Q: What does r2SCAN+U give for double perovskite Ca2CrO6Ta?
A: The unsigned on-site spin magnetic moment (Cr, w/ SOC) is 2.40 μ_B.

Task: estimate the r2SCAN+rVV10 result for strontium gold telluride (SrAu2Te2) (space group No. 141).
Answer: average Bader charge of Sr 1.51 e, average Bader charge of Au -0.24 e and average Bader charge of Te -0.52 e

Q: What does DFT-r2SCAN give for calcium zirconium sulfide (CaZr2S4) (space group No. 63)?
A: The λ at the reflectance dip is 440 nm and the R at the reflectance dip is 21 %.

Task: estimate the r2SCAN+rVV10 result for Ge3Sb5Yb8 (space group No. 139).
Answer: bare plasma frequency ω_pl 1.01 eV, Fermi velocity v_F (rms) 0.75 ×10⁵ m/s, bulk resistivity × electron mean free path 65.7 ×10⁻¹⁶ Ω m², ħω_p,min 0.75 eV, largest principal plasma frequency 1.39 eV and ρλ product along the best axis 43.2 ×10⁻¹⁶ Ω m²